Simulation summary

tetragonal barium titanium oxide [P4mm, no. 99] by RPBE+U -> mean electronic relative permittivity 5.262, long-wavelength refractive index (mean over directions) 2.294, birefringence (extraordinary less ordinary index) -0.145 [lab value: electronic permittivity = 5.76 (approximate, square of visible refractive index 2.4), refractive index = 2.4 (average index), size of the birefringence = 0.07 (single crystal)]
h-BN [P63/mmc], -2.4% biaxial strain in the (0001) plane by r2SCAN+rVV10 -> energy relative to the unstrained cell 38.94 meV/atom, mean in-plane stress, positive in tension -30.67 GPa
rhombohedral iron trifluoride [R-3c, no. 167] by LDA (remark: doubtful) -> electron effective mass 4.07 m_e
orthorhombic cadmium manganese zinc telluride CdMnZnTe3 [Imm2, no. 44] by PBEsol -> formation energy -0.2 eV/atom
Ta2Nb3C5 [P-6m2] by PBE -> volume 12 Å³/atom
monoclinic BaO3P [P21/c, no. 14] by PBEsol -> hole mass (harmonic mean over directions) 2.979 m_e
monoclinic Al2GeO7Si [Cm, no. 8], -0.5% biaxial strain in the (001) plane by rigid-ion Morse (force field) -> volume 10 Å³/atom
monoclinic rubidium potassium iron fluoride RbKFeF5 [C2/m, no. 12] by PBE+U -> lattice constant a 13.61 Å, lattice constant b 5.896 Å, lattice constant c 7.542 Å, β of the conventional cell 117.2 °